First-principles data

compound	space group	method	result
tetragonal CaMg30CoO32	P4/mmm	r²SCAN+U	quadrupole coupling size (Co) 108 MHz; highest NQR line (Co) 23.2 MHz
3R-ZrCl2	-	GW (G0W0@r²SCAN)	calculated band gap 1.53 eV